DFT results

DFT (PBEsol) gives a (10-10)-oriented surface of LaAg3Zn2 (space group P6_3/mmc, No. 194) (3.9 Å slab) a density of states N(E) averaged over approximately EF ± 0.2 eV of 0.619 states/eV per atom.